DFT results

Pd2Si (P-62m), interstitial Cu diffusion
functional: r2SCAN
Bader charge on Cu at the saddle point: 0.12 e
transition-state copper magnetic moment: 0 μB
V_rel (saddle point): 24.1 Å3
minimum Cu-Si distance at the transition state: 2.39 Å
minimum Cu-Pd distance at the transition state: 2.66 Å

bare Cu(111), surface Cu atom (bonded to 9 Cu, and to In of the adsorbate; level with the adsorbate-free surface's top heavy atom; one of 2 alike) beside reacted InI3 (split into In (on Cu) and 3 × I (on Cu)), coverage 1.14 per nm²
functional: r2SCAN on r2SCAN+rVV10 geometries
remark: other products may be lower
Bader atomic charge q(Cu) in the electronic ground state: -0.08 e
Bader charge on Cu in the core-hole state, including the charge of the hole: 0.41 e
max–min spread in initial-state Cu 2p3/2 chemical shifts among like atoms: 0.09 eV